Calculated properties

[r²SCAN molecular dynamics] reconstructed m-HfO2(001) (initially bare) with 2.8 O→S substitutions per nm², recoil ejection of HfS from the surface, kick along the outward normal to the group HfS as a whole with ligands that it shared with its neighbours, which has 4 Hf-O, 1 Hf-S and 1 S-Hf bonds to the surface and whose Hf lies 1.16 Å below the highest atom, 1.06 nm² cell at 0 K (remark: not checked against measurements): kinetic energy left in the outward centre-of-mass motion of HfOS once free of the surface, estimated for a recoil of 18.43 eV = 0.93 eV, kinetic energy left in the outward centre-of-mass motion of HfOS once free of the surface, estimated for a recoil of 27.59 eV = 10.64 eV